DFT results

At the r²SCAN+rVV10 level, BaSnS<sub>2</sub> (space group P2<sub>1</sub>/m, No. 11) shows a nearest neighbours (Sn–S) of 2.65 Å and a nearest neighbours (Ba–S) of 3.12 Å.

According to r2SCAN, Sc4Ni3Al16 (space group P4/mmm) has an absorption of a small sphere in water (400 to 700 nm) of 12 μm²/μm³ and an absorption of a small sphere in water (700 to 1350 nm) of 4.4 μm²/μm³.

According to r²SCAN+U, Lu<sub>2</sub>Fe<sub>2</sub>O<sub>7</sub> (space group Fd-3m, No. 227) has a mean Bader charge (Lu) of 2.24 e, a mean Bader charge (Fe) of 2.00 e and a mean Bader charge (O) of -1.21 e.

At the r2SCAN level, AuZnAl<sub>4</sub> (space group P4/mmm, No. 123) shows an absorption of a small sphere in water (400 to 700 nm) of 7.1 μm²/μm³ and an absorption of a small sphere in water (700 to 1350 nm) of 8.9 μm²/μm³.

At the r2SCAN level, CaCuSb (space group P6<sub>3</sub>/mmc, No. 194) shows an interband ε2 (0.5 eV) of 0.00, an interband ε2 (0.75 eV) of 0.00, an interband ε2 (1 eV) of 0.05, an interband ε2 (1.25 eV) of 0.35, an interband ε2 (1.5 eV) of 1.6 and an interband ε2 (2 eV) of 25.

According to HSE06, Cs2LaTa6O3Br15 (space group P-31c) has a calculated least direct gap of 2.14 eV, a calculated band gap with spin-orbit coupling of 1.98 eV and a calculated least direct gap with spin-orbit coupling of 1.98 eV.

According to r2SCAN, Rb<sub>2</sub>Co<sub>2</sub>NpS<sub>4</sub> (space group C2/m, No. 12) has a quadrupole coupling size (Co) of 55.0 MHz and a highest NQR line (Co) of 11.8 MHz.

At the r²SCAN+rVV10 level, Ba3SnP3 (space group Pnma) shows a mean Bader basin volume (Ba) of 28.7 Å³, a mean Bader basin volume (Sn) of 24.8 Å³ and a mean Bader basin volume (P) of 36.3 Å³.

At the r²SCAN+rVV10 level, ScPaTe4 (space group C2/m) shows a formation energy of -1.13 eV/atom.

According to HSE06, Na<sub>2</sub>BaMnF<sub>6</sub> (space group R3, No. 146) has a calculated least direct gap of 5.23 eV.

At the r²SCAN+U level, Cu3Zn3(AsO4)4 (space group P21/c) shows a nearest neighbours (As–O) of 1.65 Å, a nearest neighbours (Zn–O) of 1.90 Å and a nearest neighbours (Cu–O) of 1.91 Å.

According to HSE06, LiCd<sub>2</sub>IO<sub>6</sub> (space group R-3, No. 148) has a calculated band gap of 3.36 eV.

At the r²SCAN shifted to the HSE06 gap level, RuTeSe (space group P2<sub>1</sub>/c, No. 14) shows a refractive index at long wavelengths of 3.82, an electronic permittivity of 14.6, a refractive index at 589 nm of 5.06, a birefringence at long wavelengths of 0.346, a birefringence at 589 nm of 0.897 and an onset of direct absorption at 1 per μm of 1.92 eV.

According to r2SCAN, Ni2AuSe4 (space group P-1) has a formation energy of -0.21 eV/atom.

According to r²SCAN+rVV10, Ca<sub>6</sub>IrTe<sub>2</sub> (space group P-62m, No. 189) has a states at the Fermi level of 0.27 per eV per atom.

At the r²SCAN+rVV10 level, Y<sub>2</sub>PdTe (space group R-3m, No. 166) shows a states at the Fermi level of 0.65 per eV per atom.

At the r²SCAN+rVV10 level, Cs<sub>2</sub>SrGeBr<sub>6</sub> (space group Fm-3m, No. 225) shows an electrons per atom (filled shells, Cs 5p) of 6.0, a band centre from the valence band top (filled shells, Cs 5p) of -7.50 eV, an electrons per atom (filled shells, Ge 4s) of 2.0, a band centre from the valence band top (filled shells, Ge 4s) of -5.76 eV, an electrons per atom (filled shells, Ge 4p) of 1.6 and an electrons per atom (filled shells, Br 4p) of 5.6.

According to r²SCAN+rVV10, NaTlO (space group Pmmn, No. 59) has a nearest neighbours (Na–O) of 2.33 Å and a nearest neighbours (Tl–O) of 2.36 Å.

According to r²SCAN+U, Cu<sub>5</sub>Cr<sub>2</sub>O<sub>10</sub> (space group P-1, No. 2) has an elastic constant (C44) of 41.4 GPa, an elastic constant (C55) of 32.2 GPa, an elastic constant (C66) of 43.5 GPa, an elastic constant (C14) of -2.8 GPa, an elastic constant (C15) of 24.9 GPa and an elastic constant (C16) of 22.5 GPa.

According to r2SCAN, Ca<sub>2</sub>Mg<sub>3</sub>Ga<sub>2</sub> (space group C2/m, No. 12) has a bulk modulus of 40 GPa.

According to r2SCAN, SrY<sub>2</sub>Au<sub>2</sub> (space group P4/mbm, No. 127) has a calculated band gap of 0.00 eV.

At the r²SCAN+U level, Cu<sub>3</sub>MgFe<sub>2</sub>O<sub>8</sub> (space group R-3m, No. 166) shows a colour CIELAB (L*) of 60, a colour CIELAB (a*) of -9, a colour CIELAB (b*) of 6 and a colour CIELAB (C*) of 11.

According to r²SCAN+rVV10, BaLa2Se4 (space group I-42d) has a distance to the next valence band of 0.00 eV.

At the r²SCAN+rVV10 level, CH<sub>5</sub>B<sub>9</sub>Br<sub>5</sub>Cs (space group P4/nmm, No. 129) shows a gap slope with pressure of -81.0 meV/GPa, a calculated gap slope with log volume of 0.99 eV, a calculated least direct gap slope with log volume of 1.28 eV and a hydrostatic bulk modulus of 12.2 GPa.